{"compound": "ordered PbGe0.25Sn0.75", "space_group": "Cm", "method": "LDA", "volume [Å³ per atom]": 33.6}
{"compound": "CsRbPb2Cl6", "space_group": "Pmn21", "method": "LDA", "volume [Å³ per atom]": 29.1}
{"compound": "Ba2HgIn", "space_group": "Fm-3m", "method": "HSE06", "volume [Å³ per atom]": 38.3}
{"compound": "Li8Al", "space_group": "I4/mmm", "method": "SevenNet-l3i5 (machine-learned potential)", "remark": "doubtful: it relaxed to a cell whose proportions differ from the given one's by over 8%", "volume [Å³ per atom]": 18.3}
{"compound": "MgTi2Ir3", "space_group": "P4/mmm", "method": "r²SCAN", "volume [Å³ per atom]": 15.0}
{"compound": "CsMgAgS2", "space_group": "Cmme", "system": "(010)-plane biaxial strain: -3%", "method": "PBEsol", "volume [Å³ per atom]": 25.4}
{"compound": "Ge2Si3C3", "space_group": "Pm", "method": "r²SCAN", "volume [Å³ per atom]": 13.0}
{"compound": "germanium carbide", "space_group": "P42/mnm", "method": "PBEsol", "volume [Å³ per atom]": 12.5}
{"compound": "CuCd2GaSe4", "space_group": "I-4", "method": "PBEsol", "volume [Å³ per atom]": 24.6}
{"compound": "Rb2PtSe2", "space_group": "Immm", "system": "(100)-plane biaxial strain: +2.4%", "method": "PET-OMat-S (machine-learned potential)", "volume [Å³ per atom]": 31.9}
{"compound": "ordered In0.5Ga0.5Se", "space_group": "Pmn21", "method": "r²SCAN", "remark": "doubtful: it relaxed to a cell whose proportions differ from the given one's by over 8%", "volume [Å³ per atom]": 26.0}
{"compound": "Y2PtCu", "space_group": "P4/mmm", "method": "r²SCAN", "volume [Å³ per atom]": 20.9}